First-principles data

Crystal, Symmetry, Case, Theory, Remark, Frequency below which phonons carry 50% of the heat [THz], Λ_ph at 50% cumulative κ_ph [nm]
4H-SiC, #186, "Pb-on-C substitution, 4H polytype, hexagonal (h) C site, neutral, 1e20 defects/cm³, 300 K, relaxation-time approximation", r²SCAN + T-matrix and Boltzmann transport, this method missed its lab check, 5.8, 100
bixbyite In2O3, #206, "Sr-on-In substitution, S6-symmetric In site, charge -1, no free-carrier scattering, 1e20 defects/cm³, 300 K, relaxation-time approximation", r²SCAN + T-matrix and Boltzmann transport, this method missed its lab check on dopants that give free carriers; the defect's scattering is probably a little low, 1.4, 130
alpha-Al2O3, -, "In-on-Al substitution, charge -2, In relaxed off the site, no free-carrier scattering, 1e20 defects/cm³, 300 K, relaxation-time approximation", r²SCAN + T-matrix and Boltzmann transport, this method missed its lab check on dopants that give free carriers; the defect's scattering is probably a little low; may not be converged in the phonon mesh, 4.7, 37
monoclinic HfO2, -, "oxygen vacancies, fourfold O site, charge +2, no free-carrier scattering, 1e20 defects/cm³, 300 K, relaxation-time approximation", PBEsol (partly with r²SCAN force constants) + T-matrix and Boltzmann transport, the same calculation in r2SCAN missed its lab check on dopants that give free carriers; the defect's scattering is probably a little low; the host's anharmonic force constants fit less well than usual; a lower structure may have been missed; this charge state may not be the stable one, 2.0, 38